Simulation summary

a-InGaZnO4 (cooling rate 3 K/ps), O atom (neighbours Zn at 2.06 Å (which has 4 O), In at 2.11 Å (6 O), In at 2.23 Å (6 O), In at 2.29 Å (6 O)), quenched sample no. 8, free of defects, convolved with a 1 eV broadening function, energies calibrated on the observed peak of ZnO by r2SCAN with half a core hole (remark: not checked against measurements; a learned potential made the glass) -> peak cross-section of the O K-edge absorption (1st of 2 peaks) 1.17 Mb, peak cross-section of the O K-edge absorption (2nd of 2 peaks) 0.92 Mb
amorphous Ga-Zn oxide (Ga:Zn = 2:1), O atom (neighbours Ga at 1.87 Å (which has 5 O), Zn at 1.89 Å (4 O), Zn at 1.91 Å (4 O)), defect-free, quenched sample 5, 1 eV broadening, energy scale calibrated to ZnO's measured peak by LAK with a full core hole on r2SCAN geometries (remark: not checked against measurements; a learned potential made the glass) -> peak cross-section of the O K-edge absorption (1st of 5 peaks) 0.86 Mb, peak cross-section of the O K-edge absorption (2nd of 5 peaks) 0.89 Mb, peak cross-section of the O K-edge absorption (3rd of 5 peaks) 0.52 Mb, peak cross-section of the O K-edge absorption (4th of 5 peaks) 0.44 Mb, peak cross-section of the O K-edge absorption (5th of 5 peaks) 0.37 Mb
non-crystalline In-Zn oxide of metal composition In:Zn = 2:1, O atom (neighbours Zn at 1.93 Å (which has 4 O), Zn at 2.12 Å (4 O), In at 2.12 Å (5 O), In at 2.24 Å (6 O)), quenched sample no. 6, free of defects, convolved with a 1 eV broadening function, energies calibrated on the observed peak of ZnO by LAK with a full core hole on r2SCAN geometries (remark: not checked against measurements; a learned potential made the glass) -> peak cross-section of the O K-edge absorption (1st of 2 peaks) 1.11 Mb, peak cross-section of the O K-edge absorption (2nd of 2 peaks) 0.79 Mb